Task: estimate the DFT-PBE result for Ca₄SeTe₃ (Pm3̄m).
Answer: theoretical widest DOS gap near the Fermi level EF 1.561 eV and theoretical highest occupied to lowest unoccupied eigenvalue gap 1.561 eV

Q: What does DFT-r2SCAN give for BeCd₂Te₃ (beryllium cadmium telluride) (Imm2)?
A: The V/N is 30.5 Å³/atom.